{"compound": "YAu3B2", "space_group": "P6/mmm", "method": "DFT-LDA", "remark": "doubtful: it includes the strain energy of another functional's geometry", "ΔEf [eV atom⁻¹]": 0.1}